Calculated properties

[r2SCAN meta-GGA] Rh5Ga2Si (Pbam): intraband plasma frequency = 2.80 eV, vF,rms = 3.16 ×10⁵ m/s, electrical resistivity times electron MFP = 21.1 ×10⁻¹⁶ Ω m², minimum plasma energy ħω_p = 2.22 eV, maximum Drude plasma frequency = 3.51 eV, resistivity scaling figure of merit ρλ for the best axis = 14.4 ×10⁻¹⁶ Ω m²